formula, case, method, remark, result
aqueous cleavage of the Si-H bond of Si-H on the dimer of a nine-atom cage cut from Si(100) and capped with H (a cluster model of silicon) by HF with H3O⁺, "reactants plus 3 explicit H2O, preformed etchant complex conc. 1 M, direct non-adduct route", r²SCAN-D4/SMD//B3LYP-D4, this method missed its lab check, "Gibbs free energy barrier at 25 °C (largest rise from the reactants or any preceding minimum) 124.4 kJ/mol; log₁₀(k_TST/s⁻¹) per bond (25 °C, [preassociated etchant] = 1 M) -9.0"
"Ge-O bond breaking by H2O2(aq), without O-O scission, in GeO modeled as a Ge(OH)-OGeOH cluster", "1 M etchant, 3 more waters treated explicitly, associative channel", PBE0-D3(BJ)/SMD//B3LYP-D4, this method missed its lab check, "ΔG‡(25 °C, largest rise from reactants or any earlier minimum, incl. off-path) 37.6 kJ/mol; log₁₀(k_TST/s⁻¹) per bond (25 °C, [etchant] = 1 M) 6.2"